formula & symmetry & functional & volume [Å³ per atom] \\
\hline
Ba₂RaAl₃Si₃H₃ & R3, no. 146 & GGA-PBEsol & 20.8 \\